Computed values

| Crystal | Theory | Remark | Calculated gap with tail states [eV] |
|---|---|---|---|
| silicon scandium oxynitride glass (Si₀.₈₇Sc₀.₁₃O₁.₃₃₆N₀.₃₉₉) | r²SCAN | a learned potential made the glass | 3.287 |
| silicon strontium titanium oxynitride glass (Si₀.₇₆Sr₀.₁₅Ti₀.₀₉O₁.₆₆₂N₀.₁₂₅) | HSE | a learned potential made the glass | 3.650 |
| Si₀.₄₇La₀.₃₆Sr₀.₀₉Ti₀.₀₈O₁.₇₃ glass | HSE | a learned potential made the glass | 5.218 |
| Si₀.₇Ta₀.₂₅Al₀.₀₅O₂.₁ glass | HSE | a learned potential made the glass | 5.341 |
| Al₀.₃₂Si₀.₃₂Ta₀.₂₂Y₀.₁₄O₁.₈₈ glass | HSE | a learned potential made the glass | 5.212 |
| Si₀.₆₇La₀.₃₃O₁.₈₃ glass | r²SCAN | a learned potential made the glass | 4.544 |
| silicon lanthanum oxynitride glass (Si₀.₇₃La₀.₂₇O₀.₉₇₂N₀.₅₉₆) | HSE | a learned potential made the glass | 4.305 |
| magnesium silicon titanium oxynitride glass (Mg₀.₅₅Si₀.₃₇Ti₀.₀₈O₀.₇₈₆N₀.₄₄₂) | HSE | a learned potential made the glass | 3.674 |